Calculated properties

GGA-PBEsol predicts that FeNi in C2/m has a magnetic moment of 1.61 μ_B/atom. In the lab, Fe0.5Ni0.5 (alloy, Fm-3m) shows a saturation moment per atom of 1.56 μB (single crystal, 300 K, disordered, volume magnetization). rev-vdW-DF2 predicts that a sheet of Fe2AsCl in P4mm (1 layer thick) has a magnetic moment of 1.17 μ_B/atom.